hexagonal Ta$_3$RhFe$_2$Al$_3$ (P$\bar{6}$2m, #189) (constrained to the Hf$_3$RhFe$_2$Al$_3$ lattice) was studied in r2SCAN+rVV10, where its net magnetic moment μ equals 0.22 Bohr magnetons per atom.
Within optB88-vdW, orthorhombic LuSe$_5$ (Cmcm, #63) (+1.5% isotropic strain within the (010) plane) is found to have a density of electronic states g(E) within roughly 0.4 eV on either side of the Fermi level of 0.564 states/eV per atom.
Within SevenNet-0 (machine-learned potential), tetragonal CeLuK$_2$F$_8$ (P4/mmm, #123) is found to have a cell volume per atom of 16.0 Å³/atom.
triclinic C$_7$H$_5$NO$_5$ (P$\bar{1}$, #2) (-0.8% isotropic strain within the (100) plane) was studied in DD-r2SCANH, where its calculated bandgap energy equals 5.14 eV.